Simulation summary

Task: estimate the PBE result for the (11-20) surface of rhombohedral ordered In0.4Ga0.2Al0.4As (space group R3m) (film 4.2 angstroms in thickness).
Answer: avg. NN distance r_NN 2.486 angstrom, geometric slab thickness excluding atomic radii 2.935 angstrom and shortest interatomic distance 2.420 angstrom

Q: What does r²SCAN give for cubic ordered Cs0.75K0.25NaSe (space group P-43m)?
A: The mean electronic dielectric constant ε_∞ is 3.490.

Q: What does PBE give for the (1 1 0) surface of cubic AgBa2Sb (space group Fm-3m) (film 5.9 angstroms in thickness)?
A: The surface energy per unit area is 0.41 J/m^2.

Q: What does MS2 give for the point defect Vac_{Pt}^{0} (site 2 of 5) in triclinic ordered PtS0.8Se1.2 (space group P1) (30-atom host supercell, chemical potentials taken from the elemental phases) (remark: doubtful: it includes the strain energy of another functional's geometry)?
A: The E_f is 3.14 eV.